We ran hybrid DFT (HSE06) on TaGaSrO5(110) surface (C2/c) (10.4 Å slab) and found that its electron affinity (EA) is 1.56 eV.
When neutral C_i in HfAs (R3m) (hafnium-rich, 28 atoms/cell) is calculated with PET-OMAD-S (machine-learned potential), the formation energy E_f is 2.57 eV.
When W_Nb (site 2 of 2) in Mo3Nb2HfN6 (P312) (1-in-6 replacement) is calculated with DFT-PBEsol, the substitution energy is 1.56 eV.
We ran hybrid DFT (HSE06) on TiRb2KCl6 (R-3) and found that its density is 2.514 g/cm³, its ⟨d_NN⟩ is 2.682 Å, its length of lattice vector a is 7.769 Å, its c lattice constant is 17.84 Å, its mean separation ⟨d⟩ between potassium and its 6 closest neighbors is 3.068 Å and its mean separation ⟨d⟩ between rubidium and its 6 closest neighbors is 3.425 Å.
When Bi_Sn in SnCa4P (P4/mmm) (1-in-4 replacement) is calculated with HISS, the electronic density of states near the Fermi level (within about 0.4 eV) is 0.328 states/eV per atom.
We ran DFT (r2SCAN) on a thin film exposing the (110) face of AgAuHf (~8 Å thick) and found that its electronic density of states near the Fermi level (within about 0.2 eV) is 0.535 states/eV per atom.
When TiZrHf6N2 (Fm-3m) is calculated with DFT-PBEsol, the volume is 17.5 Å^3/atom.
We ran hybrid DFT (HSE06) on Ni4Pt5(001) surface (C2/m) (7.6 Å slab) and found that its theoretical VBM–CBM gap is 0.00 eV.
When neutral antisite vanadium on the Sb sublattice (next to 10 Ti) in VTi10Sb5 (C2) (supercell of 32 atoms) is calculated with optB88-vdW, the electronic density of states near the Fermi level (within about 0.4 eV) is 1.087 states/eV per atom.
When Au_Pd in Pd2Pt5Y (Pbam) (1-in-8 replacement) is calculated with HISS, the electronic density of states near the Fermi level (within about 0.4 eV) is 0.541 states/eV per atom.
We ran r2SCAN+D3(BJ) on neutral F_i in cadmium hexafluorozirconate (Fm-3m) (supercell of 32 atoms) and found that its theoretical widest DOS gap near the Fermi level E_F is 6.849 eV and its theoretical energy of the lowest unoccupied state relative to the highest occupied state is 0.000 eV.
When SiGe3 (I-42d) is calculated with DFT-PBEsol, the E_form is 0.01 eV/atom.
When AgScSe2(10-10) surface (P-3m1) (6.7 Å slab) is calculated with DFT-PBEsol, the surface energy σ is 0.57 J/m².
When InCaBr3(110) surface (Cmcm) (8.0 Å slab) is calculated with DFT-PBEsol, the theoretical E_g^dir is 2.983 eV.
When Sn2GaIn9 (P4/mmm) is calculated with DFT-PBEsol, the length of lattice vector a is 4.914 Å and the c lattice constant is 12.51 Å.
We ran DFT (r2SCAN) on HgMgTe2 (Pmn2_1) and found that its length of lattice vector a is 4.629 Å, its lattice parameter b is 9.191 Å, its c lattice constant is 6.509 Å, its density is 5.759 g/cm³, its ⟨d_NN⟩ is 2.807 Å and its mean separation ⟨d⟩ between tellurium and its 4 closest neighbors is 2.823 Å.
When Nb2LaKO6(100) surface (I-42m) (11.3 Å slab) is calculated with DFT-PBEsol, the electronic density of states near the Fermi level (within about 0.2 eV) is 0.343 states/eV per atom.
We ran evGW@r2SCAN on P substituting for O (site 1 of 4) in La2TaNbO8 (P2) (12.5% P) and found that its theoretical widest DOS gap near the Fermi level E_F is 2.036 eV and its theoretical energy of the lowest unoccupied state relative to the highest occupied state is 2.036 eV.
We ran HISS on Fe4ScAs2(100) surface (P4_2/mnm) (10.4 Å slab) and found that its magnetic moment per atom is 1.54 μB per atom.
We ran HISS on Ni_Cu in CuIr2Ti (P4/mmm) (1-in-8 replacement) and found that its electronic density of states near the Fermi level (within about 0.4 eV) is 0.577 states/eV per atom.
When Li3NaFr2P2 (Pm) is calculated with DFT (r2SCAN), the volume is 27.6 Å^3/atom.
When W_Fe (next to 4 Fe and 4 Si) in D03 triiron silicide (1-in-24 replacement) is calculated with DFT (r2SCAN), the electronic density of states near the Fermi level (within about 0.4 eV) is 0.709 states/eV per atom, the electron spin polarization in an energy window around E_F is -37.92 %, the total magnetic moment per cell is 50.1 μB and the maximum site-projected spin moment is 2.752 μB.
When Al4Mg8Ba (I4/mmm) is calculated with MS-PBEl, the electronic density of states near the Fermi level (within about 0.4 eV) is 0.376 states/eV per atom.
When Y2NiPdAs2 (Pmc21) is calculated with DFT-PBEsol, the theoretical VBM–CBM gap is 0.00 eV.